crystal, case, functional, remark, net s spin on the atom (in its PAW sphere) [electrons], net p spin on the atom (in its PAW sphere) [electrons]
underdense amorphous InGaZnO4 of density 4.75 g/cm³, "O atom (neighbours Zn at 1.89 Å (which has 4 O), In at 2.06 Å (5 O), In at 2.11 Å (5 O); H at 2.29 Å; 2.29 Å from the defect) at interstitial H (charge 0; as H on metal; nearest metals In at 2.3 Å, In at 2.5 Å, In at 2.6 Å, Ga at 2.7 Å and In at 2.8 Å)", HSE06 on r2SCAN geometries, a learned potential made the glass; the structure isn't a minimum in HSE06; this form is never the stable one in HSE06, 0.006, 0.073